compound  space group  case  theory  remark  result
AgCrTiS4  I2_12_12_1  neutral silver antisite on the chromium site, pure-element reservoirs, 28-atom supercell  N12  doubtful: it includes the strain energy of another functional's geometry  E_form 2.5 eV
KCaBrI2  P21/m  (010) surface, 9.1 Å film  MVS  -  ionisation energy 6.6 eV